At the LDA (VWN) level, SbTe (P6₃/mmc) (starting model isostructural with NiAs) shows a D(E) averaged from about 0.2 eV below to about 0.2 eV above EF of 0.537 states/eV per atom and an average vF of 9.121 10⁵ m/s. At the DFT-r2SCAN level, alpha-GeTe (R3m) (remark: without LO-TO splitting) shows a highest phonon wavenumber at q = 0 (without LO–TO splitting) of 157 1/cm. When it is measured, the highest zone-centre phonon is 123 cm⁻¹ (rhombohedral, A1 mode, Raman).